Mn2Fe3Cr(PO4)6 (P1) by HSE06 -> highest Mn on-site moment magnitude within atom-centered spheres 4.28 μB, highest Fe on-site moment magnitude within atom-centered spheres 4.02 μB, highest Cr on-site moment magnitude within atom-centered spheres 1.73 μB, highest O on-site moment magnitude within atom-centered spheres 0.10 μB
La₅Al₂ (Ibam, No. 72) by r2SCAN -> formation energy from the elements -0.25 eV atom⁻¹